According to DFT-PBEsol, orthorhombic ZnAlAsO (Pca21) has an energy of formation of -0.98 eV/atom.

According to DFT-PBEsol, cubic WMo (Fd-3m) has an energy of formation of -0.01 eV/atom.

At the PET-MAD-S 1.6 (machine-learned potential) level, triclinic Cs2Sb2STe2Se (P1) shows an energy of formation of -0.74 eV/atom.

According to SevenNet-0 (machine-learned potential), CaMgIn2 (Fm-3m) has an energy of formation of -0.31 eV/atom.

At the DFT-r2SCAN level, tetragonal MgIr4Zn2Ga (P4/mmm) shows an energy of formation of -0.34 eV/atom.

At the DFT-r2SCAN level, monoclinic TaTi3CN (Cm) shows an energy of formation of -1.02 eV/atom.

According to DFT-PBEsol, monoclinic Sc4Ga5Si3 (Cm) has an energy of formation of -0.50 eV/atom.

At the r²SCAN+SOC level, tetragonal HfCu5Al4 (P4/mmm) shows an energy of formation of -0.21 eV/atom.

According to DFT-r2SCAN, hexagonal Ag3Cu2In (P-6m2) has an energy of formation of 0.13 eV/atom.

According to DFT-PBEsol, tetragonal In2Ga2AlSb5 (I-4m2) has an energy of formation of -0.09 eV/atom.

According to SevenNet-0 (machine-learned potential), tetragonal Sc3VRu4 (P4/mmm) has an energy of formation of -0.55 eV/atom.

According to PBEsol+D3(BJ), BeZn4STe4 (I-4) (remark: doubtful: it includes the strain energy of another functional's geometry) has an energy of formation of -0.40 eV/atom.